Crystal & Space group & Case & Method & Result \\
\hline
AlN & P63mc & cleavage through a sheet of Be on Al sites in the (10-10) plane, wurtzite structure, 1.62 Be per nm² or 1 per 4 primitive cells of the plane, neutral cell, cut between atomic planes 1.79 Å apart, with Al and N outermost on both sides, with Be on the relaxed surface after cleaving & r2SCAN meta-GGA & Bader charge of Be 1.70 e; shortest Be-N distance 1.68 Å; height of Be above the outermost host atom -0.41 Å; magnetic moment of Be 0.00 μB \\
cubic molybdenum & Im-3m, No. 229 & substitutional Be on the Mo site at the maximum of the generalized stacking fault energy (GSFE) curve for 1/2[1-11] slip on the (110) plane & r2SCAN meta-GGA & Bader charge of Be (on the site nearest the fault plane) 0.70 e; distance from Be to its nearest atom (on the site nearest the fault plane) 2.609 Å; Bader charge of Be (far from the fault) 0.71 e; distance from Be to its nearest atom (far from the fault) 2.724 Å; relaxation volume (far from the fault) -4.8 Å³ \\